First-principles data

With r2SCAN+rVV10, we obtain for cubic TiC(100) on top of cubic AlSb(100) a minimum atom–atom distance between film and substrate of 1.95 Å and an interfacial dipole shift of -0.449 eV.
Calculations on cubic HgF2(110) contacted by cubic Pt(110) with r2SCAN+rVV10 with HSE06 band edges (remark: this method failed a lab check: a barrier's change between two metals on one substrate) yield a Φ_Bn of 0.0115 eV and a Φ_Bp of 2.47 eV.
Calculations on cubic CdO(100) on top of cubic LaAlO3(100) with r2SCAN+rVV10 yield a separation work of 1.55 J m⁻², a minimum atom–atom distance between film and substrate of 1.89 Å and an interfacial dipole shift of -1.63 eV.
With r2SCAN+rVV10 with HSE06 band edges, we obtain for cubic CaF2(111) on a monoclinic PbTi3O7(001) substrate a valence band offset E_v(CaF2) − E_v(PbTi3O7) of -3.42 eV and a conduction band offset E_c(CaF2) − E_c(PbTi3O7) of 2.78 eV.
Calculations on cubic CaS(100) on a tetragonal LaOF(100) substrate, coincidence cell 3 with r2SCAN+rVV10 with HSE06 band edges yield a valence band offset E_v(CaS) − E_v(LaOF) of 2.13 eV and a conduction band offset E_c(CaS) − E_c(LaOF) of -0.871 eV.
Calculations on hexagonal Ru(10-11) on top of monoclinic ZrO2(110) with r2SCAN+rVV10 (remark: this method failed a lab check: work of separation) yield a separation work of 1.92 J m⁻².
Calculations on NiTi2Te6 (0001) [P-3m1, no. 164] (no spin) with r2SCAN meta-GGA yield a surface energy per unit area of 0.07 J m⁻².
With r2SCAN meta-GGA, we obtain for Ni9AlGe2 [P4/mmm, no. 123] a bulk modulus B_0 of 211 GPa.
Calculations on tetragonal Y2BiO2(001) on top of tetragonal WO3(001) with r2SCAN+rVV10 (remark: this method failed a lab check: work of separation) yield a separation work of 3.30 J m⁻².
With r2SCAN+rVV10, we obtain for hexagonal Os(0001) on top of cubic ZnSe(111)A (remark: this method failed a lab check: work of separation) a separation work of 1.65 J m⁻².
Calculations on Fm-3m TbAs(100) on Fm-3m NaCl(100) with r2SCAN+rVV10 yield a minimum atom–atom distance between film and substrate of 3.22 Å and an interfacial dipole shift of 0.323 eV.
With r2SCAN meta-GGA, we obtain for tetragonal MgTi2O4 a formation energy from the elements of -3.12 eV atom⁻¹.
Calculations on P-3m1 Sc2C(0001) on Pm-3m CoGa(110) with r2SCAN+rVV10 yield a separation work of 3.55 J m⁻², a minimum atom–atom distance between film and substrate of 2.55 Å and a Φ(Sc2C) − Φ(CoGa) of -0.649 eV.
With r2SCAN+rVV10, we obtain for R-3m NaInS2(10-14) on P63/mmc WS2(0001) a separation work of 0.313 J m⁻², a minimum atom–atom distance between film and substrate of 3.35 Å and an interfacial dipole shift of 0.108 eV.
Calculations on cubic ZnS(110) on a cubic SrTiO3(100) substrate, coincidence cell 3 with r2SCAN+rVV10 with HSE06 band edges yield a valence band offset E_v(ZnS) − E_v(SrTiO3) of 1.69 eV and a conduction band offset E_c(ZnS) − E_c(SrTiO3) of 1.76 eV.
Calculations on trigonal PtSe2(0001) on top of hexagonal GaN(0001)A with r2SCAN+rVV10 yield a minimum atom–atom distance between film and substrate of 1.77 Å and an interfacial dipole shift of 0.458 eV.
Calculations on P42/nmc HfO2(101) on Cmce LaOS(110) with r2SCAN+rVV10 with HSE06 band edges yield a valence band offset E_v(HfO2) − E_v(LaOS) of -3.83 eV and a conduction band offset E_c(HfO2) − E_c(LaOS) of -0.0384 eV.
Calculations on In0.4375Ga0.5625As0.625P0.375/Al0.3125Ga0.6875As on GaAs(001) with HSE06 + spin-orbit coupling yield a conduction band offset E_c(Al0.3125Ga0.6875As) − E_c(In0.4375Ga0.5625As0.625P0.375) of 0.398 eV, a valence band offset E_v(In0.4375Ga0.5625As0.625P0.375) − E_v(Al0.3125Ga0.6875As) of 0.119 eV, a theoretical bandgap of In0.4375Ga0.5625As0.625P0.375 of 1.20 eV and a theoretical bandgap of Al0.3125Ga0.6875As of 1.72 eV.
With r2SCAN+rVV10, we obtain for cubic TiPtGe(110) on top of cubic HfO2(110) a separation work of 2.18 J m⁻², a minimum atom–atom distance between film and substrate of 1.77 Å and an interfacial dipole shift of 1.49 eV.
Calculations on cubic NaCl(110) on top of tetragonal Pb2ZrTiO6(110) [perovskite (100)] with r2SCAN+rVV10 yield a separation work of 0.793 J m⁻², a minimum atom–atom distance between film and substrate of 2.33 Å and an interfacial dipole shift of 0.0981 eV.
With r2SCAN+rVV10 with HSE06 band edges, we obtain for cubic CdF2(110) contacted by cubic NdPt2(100), coincidence cell 2 (remark: this method failed a lab check: a barrier's change between two metals on one substrate; 4f levels left out) a Φ_Bn of -0.136 eV and a Φ_Bp of 5.36 eV.
With r2SCAN+rVV10 with HSE06 band edges, we obtain for trigonal MgI2(0001) on an orthorhombic RuGa2(001) substrate a valence band offset E_v(MgI2) − E_v(RuGa2) of -3.04 eV and a conduction band offset E_c(MgI2) − E_c(RuGa2) of 0.506 eV.
With r2SCAN+rVV10, we obtain for Fm-3m Rh(100) on P63/mmc PtSn(10-10) a separation work of 3.21 J m⁻², a minimum atom–atom distance between film and substrate of 2.56 Å and a Φ(Rh) − Φ(PtSn) of 0.639 eV.
With r2SCAN+rVV10, we obtain for cubic Pt(111) on top of hexagonal CaAgP(10-10) (remark: this method failed a lab check: work of separation) a separation work of 3.00 J m⁻².
Calculations on Fe6Be2N [Fm-3m, no. 225] with r2SCAN meta-GGA yield a volume of 10.5 Å³/atom.
Calculations on cubic Ir(100) on top of tetragonal Ba2PbO4(001) with r2SCAN+rVV10 (remark: this method failed a lab check: work of separation) yield a separation work of 1.72 J m⁻².
Calculations on hexagonal Mg(10-11) on top of cubic YAg(110), coincidence cell 3 with r2SCAN+rVV10 yield a separation work of 1.88 J m⁻², a minimum atom–atom distance between film and substrate of 2.74 Å and a Φ(Mg) − Φ(YAg) of 0.447 eV.
With r2SCAN+rVV10 with HSE06 band edges, we obtain for hexagonal BN(0001) on a cubic Ge(100) substrate, coincidence cell 2 a valence band offset E_v(BN) − E_v(Ge) of -2.33 eV and a conduction band offset E_c(BN) − E_c(Ge) of 2.51 eV.
Calculations on CsCl-type MgPd (110) with r2SCAN meta-GGA yield a work function Φ of 4.12 eV.
With r2SCAN+rVV10 with HSE06 band edges, we obtain for hexagonal InN(10-10) on an orthorhombic InGaN2(100) [wurtzite (11-20)] substrate, coincidence cell 3 a valence band offset E_v(InN) − E_v(InGaN2) of -0.177 eV and a conduction band offset E_c(InN) − E_c(InGaN2) of -1.09 eV.
Calculations on monoclinic BaBiO3(10-1) on top of cubic ZnGa2O4(110) with r2SCAN+rVV10 yield a separation work of 1.82 J m⁻², a minimum atom–atom distance between film and substrate of 1.85 Å and an interfacial dipole shift of -1.05 eV.
Calculations on a two-layer CrPSe3 slab with r2SCAN+rVV10 (remark: this method failed a lab check: work of separation) yield an interfacial work of separation of 0.308 J m⁻².